## YGa2AlN4 (C2/m)
PBEsol results
harmonic average of the effective mass of holes over crystal directions: 0.598 mₑ

## CH₆BF₄N₃ (R3m, no. 160), at 1 GPa
mTASK results
remark: doubtful
harmonic average of the effective mass of holes over crystal directions: 4.625 mₑ

## Mg2GeO4 (Fd-3m), at 10 GPa
WC results
remark: doubtful
harmonic average of the effective mass of holes over crystal directions: 0.893 mₑ

## AuCa₂O₂Cl (R3̄m, no. 166), +1% biaxial strain in the (0001) plane
PBEsol results
remark: doubtful
harmonic average of the effective mass of holes over crystal directions: 6.727 mₑ